According to DFT (PBEsol), NiFe3P4 (Pm, #6) ([100] axis strained uniaxially by -1.5%) has a longest distance from Ni to its first shell of neighbours of 2.758 Å and a mean transverse strain of 0.392 %.